Crystal	Case	Functional	Remark	pre-reaction adsorption energy, negative when bound [eV]	Reaction energy ΔE, separated reactants → separated products [eV]	Reaction energy to the adsorbed product state, referenced to the separated reactants, before desorption [eV]	Desorption energy of the gaseous product [eV]
chlorine-covered silicon (001) 2×1 surface	reaction SiH3(g) + Cl* → SiH3Cl(g) (abstraction by a radical) at a surface Si atom, 2.36 nm² surface cell	rev-vdW-DF2//r²SCAN+rVV10	not checked against measurements	-0.15	-0.50	-0.76	0.26